DFT results

Formula; Space group; Case; Theory; Remark; E_f [eV]
tetragonal TiWAl6; P4/mmm; neutral C at an interstitial site (C_i), pure-element reservoirs, 32-atom supercell; DFT (PBE); -; 1.23
monoclinic ordered Si0.5Ge0.5; C2/m; neutral H at an interstitial site (H_i), 36-atom supercell, Si-rich conditions; SevenNet-0 (machine-learned potential); -; 0.68
rhombohedral ordered Mg0.8Zn0.2O; R-3m; neutral O vacancy (V_O) (site 2 of 3), pure-element reservoirs, 40-atom supercell; SevenNet-0 (machine-learned potential); -; 7.43
rhombohedral ordered AlP0.5As0.5; R3m; neutral As vacancy (V_As), +1.2% biaxial strain in the (0001) plane (cubic {111}), 28-atom supercell, referenced to the pure elements; r2SCAN+rVV10; doubtful: it includes the strain energy of another functional's geometry; 4.78
monoclinic TiNb2TaC4; P2/m; neutral Ti on the Ta site (Ti_Ta), pure-element reservoirs, 32-atom supercell; r2SCAN+D3(BJ)-ATM+SOC; doubtful: it includes the strain energy of another functional's geometry; -0.66
monoclinic ZnS; Cm; neutral S on the Zn site (S_Zn) (site 5 of 5), 30-atom supercell, Zn-rich conditions; PET-MAD-S 1.6+D3(BJ) (machine-learned potential); -; 6.60
MnBi2Te4; -; neutral Bi-on-Mn antisite in a sheet, 28-atom cell, from the pure elements; DFT (PBEsol); -; 0.07
YPtCd; I4mm; neutral C interstitial, 27-atom cell, from the pure elements; DFT-LDA; doubtful: it includes the strain energy of another functional's geometry; 1.82
trigonal HfSn2S5Se; P3m1; neutral interstitial Sn (Sn_i), pure-element reservoirs, 36-atom supercell; PBE+D3(BJ); doubtful; 0.30
orthorhombic Ba3AlAs3; Cmce; neutral As vacancy (V_As) (next to 2 Al), pure-element reservoirs, 28-atom supercell; DFT (PBE); doubtful: it includes the strain energy of another functional's geometry; 2.65
elpasolite Cs2NaYF6; Fm-3m; neutral H interstitial, 30-atom cell, from the pure elements; DFT-LDA; doubtful: it includes the strain energy of another functional's geometry; 3.33
rhombohedral ordered Sn0.5Ge0.5S0.5Se0.5; R3m; neutral interstitial Sn (Sn_i), pure-element reservoirs, 28-atom supercell; DFT (PBEsol); doubtful: it relaxed to a cell whose proportions differ from the given one's by over 8%; 2.19
TiCrC2; R-3m; neutral Ti vacancy, 28-atom cell, from the pure elements; MACE-MPA-0 (machine-learned potential); -; 5.43
hexagonal NbMo3S8; P-6m2; neutral S vacancy (V_S) (site 4 of 4), pure-element reservoirs, 36-atom supercell; PET-OMat-S (machine-learned potential); doubtful: it includes the strain energy of another functional's geometry; 2.05
Mo; -; neutral O at an interstitial site (O_i), pure-element reservoirs, 54-atom supercell; optB88-vdW; doubtful: it includes the strain energy of another functional's geometry; 0.02
rhombohedral ordered In0.5GaAl0.5O3; R3; neutral In on the Al site (In_Al), pure-element reservoirs, 40-atom supercell; DFT (PBEsol); -; 4.21